Computed values

## rhombohedral CuInSnGeO<sub>6</sub> (R3, rhombohedral)
PBE+U results
remark: doubtful: it includes the strain energy of another functional's geometry
mixing energy relative to CuInSn<sub>2</sub>O<sub>6</sub> and CuInGe<sub>2</sub>O<sub>6</sub> in the R3 structure: 29.46 meV per atom